Calculations on the (100) surface of TaNbP2 (Imm2) (10.0 Å film) with DFT (PBE) yield a work function φ of 4.63 eV. With r2SCAN+SOC, we obtain for neutral antisite S on the W sublattice (S_W) (site 1 of 2) in a sheet of NbW2S6 (supercell of 27 atoms) a work function φ of 5.89 eV. With DFT (PBEsol), we obtain for a (001)-oriented surface of CrB-type vanadium monoboride (Cmcm) (7.4-Å-thick slab) a work function φ of 4.05 eV. Calculations on a 2D sheet of SnCuO2 (P4mm) (1 layer thick) with DFT-LDA (remark: doubtful) yield a work function φ of 5.10 eV. Calculations on a (100)-oriented surface of HfTiN (Pmn21) (9.4-Å-thick slab) with DFT (PBEsol) yield a work function φ of 3.29 eV. Calculations on the (110) surface of CaB6 (Pm-3m) (8.8 Å film) with DFT (r2SCAN) yield a work function φ of 5.15 eV. When CaB6 (Pm-3m) is measured, the work function is 2.86 eV (thermionic emission). Calculations on a (001)-oriented surface of zirconium disilicide (Fddd) (4.5-Å-thick slab) with DFT (PBE) yield a work function φ of 3.62 eV. Measurements on ZrSi2 (Cmcm) find a work function of 3.8 eV (298 K). Calculations on a (100)-oriented surface of TiNbO4 (Cmmm) (13.2-Å-thick slab) with DFT (PBEsol) yield a work function φ of 4.83 eV. With PW91, we obtain for a (110)-oriented surface of Heusler TiCo2Mn (8.3-Å-thick slab) (remark: doubtful) a work function φ of 4.51 eV. Calculations on a (11-20)-oriented surface of HfZrCN (R3m) (4.9-Å-thick slab) with DFT (PBE) yield a work function φ of 3.35 eV. Calculations on a (10-10)-oriented surface of NiAs-type chromium monoantimonide (3.4-Å-thick slab) with DFT-LDA yield a work function φ of 4.91 eV. With DFT (PBE), we obtain for a (11-20)-oriented surface of ordered PbS0.8Se0.2 (R-3m) (6.3-Å-thick slab) a work function φ of 4.10 eV. Calculations on a slab model of the (0001) surface of trilithium bismuthide (ca. 8 Å thick, outermost lithium exchanged for silver) with HSE03 yield a work function φ of 3.40 eV. Calculations on a 2D sheet of BiNbC2 (R3m) (3 monolayers) with r2SCAN+rVV10 (remark: doubtful) yield a work function φ of 5.88 eV. With DFT (PBEsol), we obtain for Sn substituting for Sb in a sheet of AlSb (1 in 18) a work function φ of 4.10 eV. Calculations on the (100) surface of TiNiGe2 (Pmn21) (7.7 Å film) with DFT (PBEsol) yield a work function φ of 4.36 eV. With rev-vdW-DF2, we obtain for a 2D sheet of germanium(IV) selenide (P-3m1) (1 layer thick) a work function φ of 5.76 eV. With DFT (PBEsol), we obtain for a (100)-oriented surface of VNbO4 (I-4m2) (3.9-Å-thick slab) a work function φ of 4.59 eV. Calculations on a (11-20)-oriented surface of layered lithium cobaltate (R-3m) (7.1-Å-thick slab) with DFT-LDA yield a work function φ of 4.24 eV. As measured, LiCoO2 (R-3m) has a work function of 4.36 eV (p-type). With DFT (PBEsol), we obtain for a (001) film of NiSi (about 8 Å thick) a work function φ of 4.59 eV. Calculations on a (110)-oriented surface of MnFe2Co (P4mm) (7.9-Å-thick slab) with DFT (r2SCAN) (remark: doubtful) yield a work function φ of 4.78 eV. Calculations on Pb incorporated on the In sublattice (Pb_In) in a sheet of indium(II) selenide (1 in every 18 substituted) with PBE+D3 yield a work function φ of 4.84 eV. With DFT (PBEsol), we obtain for a (11-20)-oriented surface of ScAl2P3 (P-6m2) (7.3-Å-thick slab) a work function φ of 4.62 eV. Calculations on the (111) surface of Mo (Im-3m) (7.3 Å film) with DFT (r2SCAN) yield a work function φ of 4.08 eV. Experiment gives the (111) surface of Mo (Im-3m) a work function of 4.3 eV (single crystal, (111) face, thermionic emission).